vdW-DF2 gives La2NiGa4Ge2 (I4/mmm) a ΔEf of -0.47 eV/atom.
GGA-PBEsol predicts that the strontium scandium carbide Sr4Sc2C (I41/amd) has a mean atomic volume of 34.5 Å³/atom.
GGA-PBEsol gives ordered MgSe0.25S0.25Te0.5 (Aem2) a θD from elastic constants of 222.3 K.
r²SCAN gives intermetallic Ca2Pd2GaSn3 (Cm) a mean atomic volume of 22.1 Å³/atom.
GGA-PBEsol predicts that intermetallic WIr3Ni4 (I4/mmm) has an electronic DOS in a window of about ±0.2 eV centered on the Fermi energy of 1.009 states/eV per atom.
rSCAN predicts that Ga3NP2 (P3m1) has a computed bandgap of 0.00 eV.
HSE06 predicts that the cadmium scandium oxide CdSc2O4 (Fd-3m) (at 4 GPa) has an electron effective mass of 0.39 m₀.
r²SCAN predicts that β-NOTa has an electron effective mass of 0.89 m₀.
r2SCAN+rVV10 predicts that MgCdMo2O8 (P2) has a computed bandgap of 2.75 eV.
PET-OMat-S (machine-learned potential) predicts that the cesium potassium gold arsenide Cs3K2AuAs2 (R-3m) (remark: without LO-TO splitting) has a highest optical phonon frequency at Γ of 172 1/cm.
PET-MAD-S 1.6 (machine-learned potential) predicts that the scandium palladium silicide ScPd6Si2 (P-62m) has a mean atomic volume of 14.9 Å³/atom.
GGA-PBEsol gives Ba2DyBiO6 (Fm-3m) (at 4 GPa) a net magnetization of 0.50 Bohr magnetons per atom.